First-principles data

PBEsol run on Ir₃Zn (Imm2, no. 44), (100)-oriented surface, 6.8 Å thick layer finished: avg. NN distance r_NN = 2.529 Å, slab thickness d between the centres of the outermost atoms = 5.449 Å, minimum interatomic distance = 2.478 Å
optB88-vdW run on B3 zinc monoxide, Cd on the Zn site, sublattice concentration 1/16 (remark: doubtful: it includes the strain energy of another functional's geometry) finished: energy of substitution = 1.13 eV
SevenNet-0 (machine-learned potential) run on FePt₅ (P6̄2m, no. 189), (101̄0)-oriented surface, 12.4 Å thick layer finished: specific surface energy = 1.56 J m-2
r2SCAN run on Li2H4O2BrI (Pmm2), N substituting for O (site 1 of 2), 1 in 8 finished: net spin magnetization integrated over the cell = 0.999 μ_B, maximum local spin moment = 0.613 μ_B
HSE06 run on In₃GaAl₄N₈ (Pm, no. 6), neutral In self-interstitial, calculated in a cell of 32 atoms finished: computed largest gap near E_F = 1.548 eV, computed highest occupied to lowest unoccupied eigenvalue gap = 0.000 eV
HSE06 run on Li₃ClI₂ (Imm2, no. 44), (100)-oriented surface, 4.3 Å thick layer finished: conduction band minimum below the vacuum level = 1.72 eV
PBEsol run on Ti4PdS8 (I-4m2), neutral S vacancy (3-fold site), 26-atom cell finished: computed highest occupied to lowest unoccupied eigenvalue gap = 0.000 eV
PET-MAD-S 1.6 (machine-learned potential) run on NbPb₂ (Fddd, no. 70) finished: mean atomic volume = 24.2 Å^3/atom
PET-OMat-S (machine-learned potential) run on Cr3CN (Cmcm), (110) surface, 10.5 Å film finished: specific surface energy = 2.52 J m-2
optB86b-vdW run on Ti₈Nb₈Mo₁₅Pb (Immm, no. 71) finished: mean density of states in a window of roughly ±0.4 eV centred on E_F = 1.067 states/eV per atom
HSE06 run on Y₃Sb₂Te (P3̄m1, no. 164), (112̄0)-oriented surface, 8.6 Å thick layer (remark: doubtful: it includes the strain energy of another functional's geometry) finished: specific surface energy = 1.01 J m-2
HSE06 run on Y5AuSe4 (I4/m), (100) surface, 18.1 Å film finished: work function Φ = 2.79 eV